Calculated properties

Task: estimate the PET-MAD-S 1.6 (machine-learned potential) result for a neutral Zn-on-Te antisite (Zn_{Te}) (site 1 of 3) in MgZn₅S₃Te₃ [Pm, No. 6] (24-atom cell, from the pure elements).
Answer: E_f 3.35 eV

Q: What does PET-OMat-S (machine-learned potential) give for a neutral Ge vacancy (V_{Ge}) (next to 4 Ge) in ordered Ge₀.₇₅Si₀.₂₅ [P4̄m2, No. 115] (32-atom cell, Ge-rich)?
A: The E_f is 2.52 eV.

Q: What does DFT (PBE) give for a neutral Cl-on-I antisite (Cl_{I}) in ordered Cs₀.₅Rb₀.₅Cl₀.₅I₀.₅ [P4mm, No. 99] (32-atom cell, from the pure elements)?
A: The E_f is -0.74 eV.

Task: estimate the DFT (PBE) result for a neutral Al vacancy (V_{Al}) in spinel CdAl₂O₄ (28-atom cell, from the pure elements).
Answer: E_f 10.69 eV

Task: estimate the DFT (r2SCAN) result for a neutral Ge interstitial (Geᵢ) in ordered Si₀.₅Ge₀.₂₅Sn₀.₂₅ [R3m, No. 160] (52-atom cell, from the pure elements) (remark: doubtful).
Answer: E_f 3.49 eV

Task: estimate the DFT (PBE) result for a neutral O vacancy (V_{O}) (next to 1 Ga and 2 Ge) in alpha-Ga₄GeO₈ [C2/m, No. 12] (26-atom cell, from the pure elements).
Answer: E_f 3.99 eV

Q: What does DFT (PBE) give for a neutral Na vacancy (V_{Na}) in Na₂LiRh₃O₆ [C2/m, No. 12] (36-atom cell, from the pure elements)?
A: The E_f is 1.86 eV.

Q: What does LAK give for a neutral S interstitial (Sᵢ) in ZrSiS [P4/nmm, No. 129] (under -2.4% of biaxial strain in the (001) plane, 24-atom cell, from the pure elements) (remark: doubtful: it includes the strain energy of another functional's geometry)?
A: The E_f is 6.82 eV.

Q: What does DFT (PBE) give for a neutral C vacancy (site 2 of 3) in GeSi8C3 [Cm] (36-atom cell, from the pure elements)?
A: The E_f is 0.95 eV.

Q: What does PET-OMat-S (machine-learned potential) give for a neutral N vacancy (V_{N}) (site 2 of 2) in beta-Si₃N₄ [P6₃/m, No. 176] (28-atom cell, Si-rich)?
A: The E_f is 2.92 eV.

Task: estimate the DFT (PBEsol) result for a neutral C vacancy (V_{C}) (site 5 of 5) in 15R-SiC (70-atom cell, Si-rich).
Answer: E_f 4.23 eV

Q: What does PET-MAD-S 1.6 (machine-learned potential) give for a neutral Ga-on-In antisite (Ga_{In}) (site 3 of 3) in ordered In₀.₅Ga₀.₅As [Amm2, No. 38] (32-atom cell, from the pure elements)?
A: The E_f is -0.09 eV.

Q: What does DFT (PBEsol) give for a neutral P vacancy (V_{P}) (site 1 of 3) in In₆P₅As [C222, No. 21] (24-atom cell, from the pure elements)?
A: The E_f is 2.37 eV.

Q: What does DFT-LDA give for a neutral Sb vacancy (V_{Sb}) (next to 6 Te) in GeSb₂SeTe₃ [R3m, No. 160] (under -1.5% of biaxial strain in the (0001) plane (on the ordered crystal's own axes), 28-atom cell, from the pure elements) (remark: doubtful: it includes the strain energy of another functional's geometry)?
A: The E_f is 1.36 eV.

Task: estimate the DFT (PBEsol) result for a neutral Zn vacancy (V_{Zn}) (site 1 of 3) in ordered Mg₀.₂₅Zn₀.₇₅O [Cm, No. 8] (under -2.4% of biaxial strain in the (11-20) plane, 32-atom cell, from the pure elements).
Answer: E_f 5.54 eV

Q: What does DFT (PBEsol) give for the neutral Cu interstitial (Cuᵢ) in monoclinic LaTaO₄ (24-atom cell, from the pure elements) (remark: doubtful: it includes the strain energy of another functional's geometry)?
A: The E_f is 3.09 eV.

Q: What does vdW-DF2 give for a neutral S-on-Se antisite in a sheet of Mo3Se2S4 (36-atom cell, from the pure elements) (remark: doubtful: it includes the strain energy of another functional's geometry)?
A: The E_f is -0.84 eV.

Task: estimate the r2SCAN+D3(BJ)+SOC result for a neutral Se-on-S antisite (site 1 of 2) in Cu2In2S3Se [C2] (32-atom cell, from the pure elements) (remark: doubtful: it includes the strain energy of another functional's geometry).
Answer: E_f 0.38 eV

Q: What does DFT-LDA give for a neutral Si vacancy (V_{Si}) in GeSiN₂O [Cm, No. 8] (30-atom cell, from the pure elements) (remark: doubtful: it includes the strain energy of another functional's geometry)?
A: The E_f is 13.91 eV.

Task: estimate the DFT (PBE) result for a neutral Si-on-Pt antisite (Si_{Pt}) in orthorhombic PtSi [Pnma, No. 62] (32-atom cell, Si-rich).
Answer: E_f 1.63 eV

Task: estimate the DFT (r2SCAN) result for a neutral Si vacancy (V_{Si}) (site 2 of 4) in GeSi₂N₄ [Pm, No. 6] (42-atom cell, from the pure elements) (remark: doubtful: it includes the strain energy of another functional's geometry).
Answer: E_f 11.61 eV

Task: estimate the DFT (PBEsol) result for a neutral Si vacancy (V_{Si}) in Ni₃RuSi₈ [Pm3̄m, No. 221] (24-atom cell, from the pure elements).
Answer: E_f 2.03 eV

Q: What does DFT (PBEsol) give for a neutral Sc vacancy in ScCu2N2I [P-6m2] (24-atom cell, from the pure elements) (remark: doubtful: a reported test of magnetic order or of stability may not show what is said of it)?
A: The E_f is 4.55 eV.

Task: estimate the DFT (PBE) result for a neutral Co vacancy (V_{Co}) in Fe₄Co [I4/m, No. 87] (25-atom cell, Co-rich).
Answer: E_f 2.21 eV

Task: estimate the DFT (PBEsol) result for a neutral Ag-on-Cr antisite in AgInCr4Se8 [F-43m] (28-atom cell, from the pure elements).
Answer: E_f 1.72 eV

Q: What does SevenNet-0+D3(BJ) (machine-learned potential) give for a neutral Al vacancy (V_{Al}) (next to 1 As and 3 Sb) in ordered AlAs₀.₅Sb₀.₅ [P3m1, No. 156] (36-atom cell, from the pure elements)?
A: The E_f is 1.05 eV.

Q: What does DFT (PBEsol) give for a neutral Ti vacancy in TiTaAl4 [Amm2] (36-atom cell, from the pure elements)?
A: The E_f is 2.05 eV.

Task: estimate the DFT (PBE) result for a neutral Nb vacancy (V_{Nb}) in TaNbCN [P6₃mc, No. 186] (under -0.8% of biaxial strain in the (0001) plane, 32-atom cell, from the pure elements) (remark: doubtful: it includes the strain energy of another functional's geometry).
Answer: E_f 2.19 eV

Task: estimate the PET-OMat-S+D3(BJ) (machine-learned potential) result for a neutral S vacancy (V_{S}) (next to 1 Cd and 3 Zn) in ordered Cd₀.₇₅Zn₀.₂₅S₀.₅Se₀.₅ [P3m1, No. 156] (32-atom cell, from the pure elements).
Answer: E_f 3.01 eV

Task: estimate the MACE-MPA-0 (machine-learned potential) result for a neutral Ga-on-Al antisite (Ga_{Al}) in ordered Ga₀.₅Al₀.₅As₀.₅Sb₀.₅ [R3m, No. 160] (28-atom cell, from the pure elements).
Answer: E_f 0.21 eV

Task: estimate the r2SCAN+D4 result for a neutral As vacancy (V_{As}) in Al₃As₂Sb [I4̄m2, No. 119] (30-atom cell, from the pure elements) (remark: doubtful: it includes the strain energy of another functional's geometry).
Answer: E_f 4.63 eV

Q: What does r2SCAN+rVV10 give for a neutral Y vacancy (V_{Y}) in YSc₂N₃ [P4/mmm, No. 123] (48-atom cell, from the pure elements) (remark: doubtful: it includes the strain energy of another functional's geometry)?
A: The E_f is 9.42 eV.